DFT results

With r²SCAN, we obtain for FeCoSi (P63/mmc, no. 194) a volume of 11.1 Å³ per atom.